compound	symmetry	functional	remark	result
SrCdSn2O6	R3	vdW-DF2	doubtful	hole mass (harmonic mean over directions) 2.720 m_e
PtSr2TeO6	C2/m	TASK	-	hole mass (harmonic mean over directions) 2.845 m_e
Ba4Ge3O10	I4/mmm	GGA-PBEsol	doubtful	hole mass (harmonic mean over directions) 1.335 m_e
ordered MgSn0.5Ge0.5N2	Pc	rev-vdW-DF2	-	hole mass (harmonic mean over directions) 0.515 m_e
GaCd2AgSe3S	Cm	GGA-PBEsol	-	hole mass (harmonic mean over directions) 0.185 m_e; shear modulus (Hill average) 17.49 GPa; Young's modulus (Hill average) 47.66 GPa; highest zone-centre vibration of the computed cell 317.5 cm⁻¹; energy of mixing from AgCd2GaS4 and AgCd2GaSe4 in the I-42m structure 2.599 meV/atom; Poisson's ratio (Hill average) 0.363
PbMgF6	Fm-3m	GGA-PBEsol	doubtful	hole mass (harmonic mean over directions) 2.901 m_e
ScAl4Sb5	I-4	HLE17	-	hole mass (harmonic mean over directions) 0.582 m_e
Sc2In2AlN5	R3m	LDA	-	hole mass (harmonic mean over directions) 0.676 m_e
AuAgY2Ba2Se2Te4	Amm2	r²SCAN+D3(BJ)-ATM	-	hole mass (harmonic mean over directions) 0.338 m_e
BiSc4Ag2AsSe4	C222	r²SCAN	doubtful	hole mass (harmonic mean over directions) 1.643 m_e
CdSrS2O8	P-3m1	GGA-PBEsol	doubtful	hole mass (harmonic mean over directions) 2.549 m_e
KHCl2	I4/mcm	LDA	-	hole mass (harmonic mean over directions) 1.145 m_e
Cu2CaSiS4	I-42m	LDA	-	hole mass (harmonic mean over directions) 0.769 m_e; shear modulus (Hill average) 15.25 GPa; Young's modulus (Hill average) 42.66 GPa; elastic constant C11 123.6 GPa; elastic constant C12 86.58 GPa
ZrCu2S3	C2/m	r²SCAN	doubtful	hole mass (harmonic mean over directions) 1.077 m_e
CdPb4Te2Se3	Cm	GGA-PBEsol	doubtful: the gap is so narrow that the bands may be inverted	hole mass (harmonic mean over directions) 0.348 m_e
MgPbC2O6	R-3	rMGGAC	doubtful	hole mass (harmonic mean over directions) 2.550 m_e
ordered Cs0.5K0.5O	C2/c	SCAN+rVV10	-	hole mass (harmonic mean over directions) 3.287 m_e
In5ScN6	P3m1	r²SCAN	-	hole mass (harmonic mean over directions) 0.300 m_e
CdIn2SiAs3P	Cm	GGA-PBEsol	-	hole mass (harmonic mean over directions) 0.095 m_e; shear modulus (Hill average) 30.51 GPa; Young's modulus (Hill average) 78.94 GPa; highest zone-centre vibration of the computed cell 429.9 cm⁻¹; energy of mixing from CdIn2SiAs4 and CdIn2SiP4 in the I-42m structure 2.631 meV/atom; Poisson's ratio (Hill average) 0.294
Sc2InAlN4	C2/m	rSCAN	-	hole mass (harmonic mean over directions) 0.658 m_e
ordered AlP0.25As0.5Sb0.25	I-42m	GGA-PBEsol	-	hole mass (harmonic mean over directions) 0.272 m_e; shear modulus (Hill average) 37.73 GPa; Young's modulus (Hill average) 95.97 GPa; elastic constant C11 104.6 GPa; elastic constant C12 52.60 GPa
Sn2HfS6	R-3	rVV10	-	hole mass (harmonic mean over directions) 0.470 m_e; shear modulus (Hill average) 18.99 GPa; Young's modulus (Hill average) 48.31 GPa; elastic constant C11 108.0 GPa; elastic constant C12 35.07 GPa
ordered Ba0.25Sr0.25Ca0.5O	Cmmm	SCAN+rVV10	-	hole mass (harmonic mean over directions) 1.077 m_e
ordered PbHf0.5Ti0.5O3	R3	LAK	-	hole mass (harmonic mean over directions) 0.632 m_e
ordered Sr0.25Ca0.75S	Cmmm	r²SCAN+D3(BJ)-ATM	-	hole mass (harmonic mean over directions) 0.527 m_e
Ga3PAsSb	Imm2	MS0	-	hole mass (harmonic mean over directions) 0.107 m_e
ordered Al0.5In0.5Se2	C2/m	optPBE-vdW	doubtful: the gap is so narrow that the bands may be inverted	hole mass (harmonic mean over directions) 0.618 m_e
Ag2AuTlTiSe4	P-42m	GGA-PBEsol	-	hole mass (harmonic mean over directions) 0.488 m_e; elastic constant C11 59.36 GPa; elastic constant C12 32.96 GPa; elastic constant C13 34.09 GPa; elastic constant C33 64.57 GPa
ZnCdSn3O8	Cm	HISS	doubtful	hole mass (harmonic mean over directions) 2.181 m_e
Ba2SnPb3O6	P1	BEEF-vdW	doubtful	hole mass (harmonic mean over directions) 1.138 m_e
K4AuI2Cl	P2/m	r²SCAN+D3(BJ)-ATM+SOC	-	hole mass (harmonic mean over directions) 1.278 m_e
GaInZnSe3Te	P1	r²SCAN+D4	-	hole mass (harmonic mean over directions) 0.328 m_e